Computed values

compound & space group & case & theory & calculated smallest direct gap [eV] \\
\hline
SnSSe & - & nanosheet, ε$_{biax}$ = +2% in plane & DFT (PBEsol) & 1.378 \\
ordered In$_{0.5}$Al$_{1.5}$O$_{3}$ & R3 & - & PBE0@PBE & 6.284 \\